First-principles data

We ran DFT (PBEsol) on Ti2TaPb [P4/mmm] and found that its elastic stiffness constant C13 is 89.01 GPa, its elastic stiffness constant C33 is 193.8 GPa, its elastic stiffness constant C44 is 80.15 GPa, its Voigt-Reuss-Hill Poisson ratio ν_VRH is 0.294, its longitudinal wave speed c_L in a polycrystal is 4.405 km s⁻¹ and its v_t (polycrystal) is 2.381 km s⁻¹.

When Ti2Ir2BiSb [P-4m2, no. 115] is calculated with DFT (LDA), the elastic stiffness constant C13 is 133.6 GPa, the elastic stiffness constant C33 is 245.5 GPa, the elastic stiffness constant C44 is 59.38 GPa, the Voigt-Reuss-Hill Poisson ratio ν_VRH is 0.346, the longitudinal wave speed c_L in a polycrystal is 4.626 km s⁻¹ and the v_t (polycrystal) is 2.242 km s⁻¹.

When BaCuSn [P-6m2, no. 187] is calculated with DFT (PBEsol), the elastic stiffness constant C13 is 26.79 GPa, the elastic stiffness constant C33 is 59.52 GPa, the elastic stiffness constant C44 is 18.61 GPa, the free-carrier plasma energy averaged over all directions is 4.080 eV, the basal-plane Drude plasma energy ħω_p is 4.873 eV and the c-axis Drude plasma frequency is 1.562 eV.

We ran DFT (r2SCAN) on AgCu2Al [P-6m2, no. 187] and found that its elastic stiffness constant C13 is 79.76 GPa, its elastic stiffness constant C33 is 224.1 GPa, its elastic stiffness constant C44 is 41.37 GPa, its Voigt-Reuss-Hill Poisson ratio ν_VRH is 0.323, its longitudinal wave speed c_L in a polycrystal is 4.992 km s⁻¹ and its v_t (polycrystal) is 2.554 km s⁻¹.